An ordered monolayer of the carboxylic acid C9H18O2 (R-COOH → RCOO* + ½ H2, R = octyl) on clean Ru(0001) (5.29 molecules per nm², 1 per cell) was studied in optB88-vdW on rev-vdW-DF2 geometries (remark: this kind of calculation missed its lab check; such changes were mostly too negative; noisy by about 0.05 eV), where its work function change upon coating equals -1.79 eV.

Within LAK on r2SCAN geometries, an O atom (bonded to 3 Ga at 1.84 to 2.08 Å) in amorphous indium gallium oxide with an atomic In:Ga ratio of 1:2 (defect-free, quenched sample 2) (remark: such values missed their lab check; a learned potential made the glass) is found to have a ¹⁷O NMR quadrupolar coupling parameter C_Q of 5.33 MHz.

a shorted parallel-plate capacitor made of (0001)-oriented WZ Al₀.₆₇Sc₀.₃₃N and (001)-oriented, aluminum-terminated CoAl electrodes (8 cation planes thick, ordered alloy with zigzag chains of the rarer cation, CsCl-type CoAl strained to fit the film, abrupt single-domain model, at the interface that the polarization points toward) was studied in r2SCAN+rVV10 (remark: not checked against measurements), where its 2D density of Al_film–Al_electrode contact pairs equals 4.8 per nm², its length of the closest film–electrode Al···Al contact equals 2.78 Å, its average Al(film)–Al(electrode) contact distance equals 2.80 Å, its 2D density of Sc(film)···Al(electrode) close contacts equals 6.0 per nm², its min. contact length (film Sc to electrode Al) equals 3.00 Å and its average length of interfacial contacts between Sc atoms of the film and Al atoms of the electrode equals 3.19 Å.

Within rev-vdW-DF2, a cluster of 4 In atoms on graphene (unreacted with the surface) (remark: the same calculation in r2SCAN+rVV10 missed its lab check) is found to have an energy of the heaped or upright form less the flat-lying form of 0.44 eV.